Simulation summary

At the rev-vdW-DF2 level, GeH₄ on clean Rh(111) (coverage 1.01 per nm², reacted: split into GeH (on Rh) and 3 × H (on Rh), 3 Ge-H bonds opened) shows a shortest bond from adsorbate Ge to surface Rh of 2.39 Å.